Computed values

amorphous Al2O3 with 7.2 OH per nm², N atom (bonded to 2 C and Si; one of 2 alike) of intact adsorbed SiH(NMe2)3, coverage 0.90 per nm² / PBEsol ΔSCF on r²SCAN+rVV10 geometries (remark: its lab check passed, but had no case like this; one small patch, and a learned potential made the glass; the surface is metastable, as it has a lower form) / BE(N 1s) relative to E<sub>vac</sub> of the surface prior to adsorption (single-line experimental calibration) 404.50 eV
gas-phase reaction [LuEt3]2 → 2 LuEt3 / a collision-limit estimate on ωB97M-V//PBE0-D3(BJ) (remark: not checked against measurements) / upper bound on log10(k∞/s⁻¹) at 200 °C -5.7 / upper bound on log10(k∞/s⁻¹) at 300 °C -1.3 / upper bound on log10(k∞/s⁻¹) at 400 °C 1.8
Cu (Fm-3m, No. 225), Si_Cu–Cl_Cu defect pair, 108-site supercell, 4.53 Å apart, on lattice sites 4.37 Å apart, sharing 2 host neighbours / r²SCAN / change in total relaxation volume on association of the two defects -0.1 Å3 / max. displacement of a matrix atom 0.11 Å / net Bader charge of silicon 0.12 e / minimum Si-Cu distance 2.49 Å / distance of the silicon atom from its nominal lattice position 0.02 Å / net Bader charge of chlorine -0.61 e
solid Ga(iPr-amd)2Cl, molecular crystal, space group C2/c, 2 formula units per primitive cell / rev-vdW-DF2 (remark: this method missed its lab check on differences between like compounds; this functional's sublimation energies depend on the pseudopotentials) / sublimation energy excluding zero-point and thermal contributions 145.0 kJ/mol / heat of sublimation at 298 K (approximated as static energy − 2RT) 140.0 kJ/mol / energy required to separate the crystal into isolated molecules frozen at their crystal geometry 154.6 kJ/mol / energy change upon gas-phase geometry optimization of a molecule extracted from the crystal -9.6 kJ/mol
the aqueous cleavage of the Si-Ge bond of Si(GeH3)(OH)2-GeH3 (a cluster model of SiGe) by F⁻ with NH4⁺, 3 further explicit waters, etchant at 1 mol/L, its parts already together, associative path / PBE0-D3(BJ)/SMD//B3LYP-D4 (remark: this method missed its lab check; the change with temperature is unreliable; ωB97M-V's barriers for Ge and SiGe are far above those from measured etch rates) / lg(k/s⁻¹) per bond from Eyring theory at 80 °C and c(preassociated etchant) = 1 mol/L 5.0
Si(100)-(2×1):H with H–Si–Si–H dimers, O atom (in C2HF3O2; bonded to H and C) of reacted CF3COOH (inserted into a surface Si-Si bond), coverage 0.85 per nm² / r²SCAN ΔSCF on r²SCAN+rVV10 geometries (remark: not checked against measurements; other products may be lower) / change in oxygen 1s binding energy from that of oxygen bonded to hydrogen and carbon in CF<sub>3</sub>COOH vapor -3.36 eV / initial-state part of the O 1s shift (relative to O bonded to H and C in gaseous CF3COOH) -1.16 eV / final-state (screening) part of the O 1s shift (relative to O bonded to H and C in gaseous CF3COOH) -2.20 eV
InGaZnO<sub>4</sub> (amorphous, low density, 5.24 g/cm³), O atom (bonded to 1 In, 1 Ga and 1 Zn; 3.32 Å from the defect) at an O vacancy holding one H (charge -1; as H on metal; the missing O was bonded to 2 Ga and 1 Zn; nearest metals Ga at 1.8 Å, Ga at 1.9 Å, Zn at 2.4 Å, Zn at 3.1 Å and Zn at 3.3 Å) / r²SCAN (remark: such values missed their lab check; a learned potential made the glass; metals trap two of the electrons, and in HSE06 such forms are almost never as stable as charge +1) / ¹⁷O quadrupolar coupling constant C_Q 5.38 MHz / asymmetry parameter η of the electric field gradient tensor 0.75
amorphous SiO<sub>2</sub> with 4.1×10¹⁴ OH/cm², reaction O-[C4H12NSi]* + MoCp2H2 → O-MoH(C5H5)2* + [C4H12NSi]H (MoCp2H2 = bis(cyclopentadienyl)dihydridomolybdenum) at a full inhibitor layer of bis(dimethylamino)dimethylsilane (bound by SiMe2(NMe2)2 + H* → SiC4H12N* + C2H7N; 2.1 per nm²), 1.45 nm² cell / rev-vdW-DF2//r²SCAN+rVV10 (remark: not checked against measurements; one patch of a glass that a learned potential made; the slab has a lower form) / ΔE<sub>rxn</sub> (separated reactants → adsorbed products) 0.89 eV / reaction energy including product desorption, relative to the separated reactants 1.31 eV
wurtzite-type AlN with magnesium substituted on 8.33% and zirconium on 8.33% of the cation sites, (0001) film at +3% biaxial strain, one quasi-random Al40Mg4Zr4N48 cell / r²SCAN (remark: not checked against measurements) / ε<sub>11</sub>^S (static, ⊥ c) 9.19 / static dielectric constant parallel to c at constant strain, ε<sub>∥</sub>^S 12.40
CH<sub>3</sub>C(O)OOH + GeH(SiH<sub>3</sub>)<sub>3</sub> → CH<sub>3</sub>COOH + GeH(SiH<sub>3</sub>)<sub>2</sub>(OSiH<sub>3</sub>) (in water), undissociated molecules at 1 mol/L in pure water, no explicit solvent / ωB97M-V/C-PCM//B3LYP-D4 (remark: checked against only a few measurements) / Gibbs free energy change for the reaction at 25 °C -410.8 kJ/mol
reaction SF<sub>2</sub>Br(g) + e⁻ → SFBr⁺(g) + F(g) + 2e⁻ / PBE0-D3(BJ)//ωB97X-D3(BJ) (remark: not checked against measurements) / thermodynamic threshold energy at 0 K 11.56 eV
the aqueous cleavage of the Si-Si bond of SiH(SiH3)2-SiH3 (a cluster model of silicon) by HF with acetic acid, 3 further explicit waters, etchant at 1 mol/L, its parts already together, associative path / ωB97M-V/SMD//B3LYP-D4 (remark: this method missed its lab check) / reactant-complex free energy at 25 °C, referenced to the free reactants 35.8 kJ/mol / free energy of activation from the separated reactants to the first transition state at 25 °C (Si–F bond formation with 3 hydrogen transfers) 98.4 kJ/mol / Gibbs free energy of the intermediate (adduct) relative to the separated reactants at 25 °C 85.5 kJ/mol / Gibbs free energy of TS2 (Si–Si cleavage and H transfer) relative to the separated reactants at 25 °C 124.5 kJ/mol / ΔG(separated reactants → product complex) at 25 °C -44.5 kJ/mol
gas-phase reaction WF6 + cyclo[OSiH2OSiH2] → W(OSiH2OSiH2F)F5, second reactant: a molecular model of a siloxane ring of two Si; surface modeled: silica / ωB97M-V//ωB97X-D3(BJ) / Eckart transmission coefficient for the highest-energy transition state at 100 °C 1 / Eckart transmission coefficient for the highest-energy transition state at 200 °C 1 / Eckart transmission coefficient for the highest-energy transition state at 300 °C 1 / Eckart transmission coefficient for the highest-energy transition state at 400 °C 1
a-In–Ga–Zn–O with cation ratio In:Ga:Zn = 3:1:1, O atom (bonded to 2 In and 2 Zn at 1.92 to 2.18 Å), defect-free, quenched sample 4 / r²SCAN with semicore states (remark: such values missed their lab check; a learned potential made the glass) / ¹⁷O quadrupolar coupling constant C_Q 2.58 MHz
amorphous ZrO2, reaction Zr-O + H2O → Zr-OH + H-O of one molecule with one Zr-O bond, at one 2.02 Å bond picked as typical, with the attacked Zr bonded to 7 O, and the leaving O to 3 Zr at angles of 107° and 145° to the bond / rev-vdW-DF2 on r²SCAN+rVV10 geometries (remark: the same calculation in r2SCAN+rVV10 missed its lab check on reaction energies; a learned potential made the glass; other bonds change too; the search is unsure in glasses with a metal; the attacked bond doesn't fully break) / net reaction energy E<sub>rxn</sub> (reference: molecule in vacuum and empty glass matrix, negative values favorable) 0.60 eV
AlN(0001)-2×2, N adatom structure, H-covered, reaction Al(CH3)3(g) + H* → Al(CH3)2* + CH4(g) (exchange with a surface group; the molecule's C atom bonds to the surface group's H atom, and the rest of the molecule stays on the surface) at a surface N adatom, 1.00 nm² cell / r²SCAN+rVV10 (remark: not checked against measurements) / activation barrier relative to an intermediate 1.52 eV / apparent activation energy (TS relative to the separated reactants) -0.30 eV / reverse barrier relative to an intermediate state 2.30 eV
AlCo (Pm-3m, No. 221), interstitial carbon, most stable site, C next to 2 Co and 4 Al / r²SCAN (remark: run without spin, though r2SCAN would give the crystal moments) / smallest ħω of the three localized C modes in a rigid host lattice 65 meV / second-lowest of the three local vibrational mode energies of C (host atoms fixed) 65 meV / energy of the highest of the three local vibrational modes of C in a frozen host lattice 129 meV
TiN(100) (clean surface), reaction [C4H9S]* + Ru(EtCp)(dmpd) → dmpd* + [C4H9S]Ru(EtCp) (Ru(EtCp)(dmpd) = (2,4-dimethylpentadienyl)(ethylcyclopentadienyl)ruthenium) at a full inhibitor layer of butanethiol (bound by BuSH → C4H9S* + ½ H2; 5.6 per nm²), less one molecule per cell,, 1.78 nm² cell / optB88-vdW//r²SCAN+rVV10 (remark: not checked against measurements; from a constrained structure, not a true saddle; the reference layer relaxed to a lower form) / apparent barrier (transition state vs. separated reactants) 5.10 eV
rearranged form of bare monoclinic HfO2(001), after replacing 5.7 O per nm² by 2 Br each, reaction O(surface) + 2 HBr(g) → 2 Br(surface) + H2O(g), 1.05 nm² cell / HSE06//r²SCAN+rVV10 (remark: not checked against measurements; a rebuilt layer, which a real surface needn't reach) / ΔE<sub>r</sub> averaged over coverage from 0 to this value -0.96 eV / interval-averaged reaction energy (coverage from 2.8/nm² to the current coverage) -0.37 eV
*CH<sub>2</sub>NHC → *CHNHC + *H over Ru(10-11) / optB88-vdW//rev-vdW-DF2 (remark: the same calculation in rev-vdW-DF2 missed its lab check) / forward activation barrier from the adsorbed reactant 0.50 eV
InPt (C2/m, No. 12), r2SCAN structure, axes b < c < a / r²SCAN+SOC / resistivity-mean free path product ρλ in the constant-λ approximation (from the orientationally averaged conductivity) 16.7 ×10⁻¹⁶ Ω m²
a shorted capacitor of tetragonal (P4mm) PbTiO3 (001) between Pt(001) electrodes, 17 cation planes thick, ending in TiO2, at -2% biaxial strain, fcc Pt strained to fit the film, abrupt single-domain model / r²SCAN+rVV10 (remark: not checked against measurements) / polarization perpendicular to the film for the geometry of its central layers, taken at zero electric field 112.4 μC cm⁻² / displacement field D in the middle of the film 112.7 μC cm⁻² / out-of-plane lattice strain in the center of the film relative to bulk under the same in-plane strain 0.4 % / average out-of-plane polar cation–anion displacement in the bulk 0.54 Å
bare RuAl(110), Si atom (bonded to 4 Br) of intact adsorbed SiBr4, coverage 1.00 per nm² / RPBE ΔSCF on r²SCAN+rVV10 geometries (remark: not checked against measurements; at best metastable, as a reacted form is lower) / XPS chemical shift of Si 2p3/2 vs. Si bonded to 4 Br in SiBr<sub>4</sub>(g) (adsorbate-free surface work function added) -2.59 eV
wurtzite-type AlN with boron substituted on 8.33% and lutetium on 8.33% of the cation sites, stress-free, one quasi-random Al40B4Lu4N48 cell / HSE06 on r²SCAN+rVV10 geometries (remark: this method missed its lab check) / calculated energy band gap (counting any defect levels) 4.9 eV